First-principles data

alpha-germanium(II) selenide, O incorporated on the Se sublattice, substitution level 1/16; HSE06 hybrid DFT (remark: doubtful: it includes the strain energy of another functional's geometry); substitution energy E_sub: -1.05 eV
B1 indium monoarsenide, Ta incorporated on the In sublattice, substitution level 1/16; HSE06 hybrid DFT (remark: doubtful); substitution energy E_sub: -0.46 eV
fluorite-type PtSn2 (space group Fm-3m), V substituting for Sn, 1 in 16; DFT (PBEsol) (remark: doubtful); substitution energy E_sub: 0.87 eV
HfNb₅C₃N₃ (space group P3m1, trigonal), Zr incorporated on the Hf sublattice, substitution level 1/4; DFT (PBEsol); substitution energy E_sub: 0.14 eV
Pu₂Ir (space group P31m, trigonal), Al incorporated on the Ir sublattice (site 2 of 2), substitution level 1/9; r2SCAN meta-GGA (remark: doubtful: it includes the strain energy of another functional's geometry); substitution energy E_sub: 1.32 eV
AgAl7 (space group R-3m), In substituting for Al (site 1 of 4), 1 in 28; SevenNet-l3i5 (machine-learned potential); substitution energy E_sub: 0.42 eV
inverse spinel diiron nickel tetraoxide (space group Imma, orthorhombic), Co incorporated on the Ni sublattice, substitution level 1/4; r2SCAN+rVV10; substitution energy E_sub: -0.25 eV
Ti3InN (space group Pm-3m), Bi substituting for In, 1 in 8; SOGGA (remark: doubtful: it includes the strain energy of another functional's geometry); substitution energy E_sub: 1.36 eV
Mg₁₄ZrAl (space group Amm2, orthorhombic), Au incorporated on the Mg sublattice (site 5 of 7), substitution level 1/28; AM05 (remark: doubtful: it includes the strain energy of another functional's geometry); substitution energy E_sub: -1.14 eV
TaMo₃Se₈ (space group Pmm2, orthorhombic), S incorporated on the Se sublattice (site 3 of 4), substitution level 1/16; r2SCAN+D3(BJ) (remark: doubtful: the cells may differ in a second way, such as a distortion that only some of them made, so their differences needn't come from the stated change); substitution energy E_sub: -0.44 eV
ordered Mg₀.₂Zn₀.₈Sc (space group P4/mmm, tetragonal), Zr incorporated on the Sc sublattice (site 3 of 3), substitution level 1/20; SevenNet-l3i5 (machine-learned potential); substitution energy E_sub: 0.32 eV
MgZn2Al2 (space group I4/mmm), Ag substituting for Zn, 1 in 10; MACE-MPA-0 (machine-learned potential); substitution energy E_sub: -0.12 eV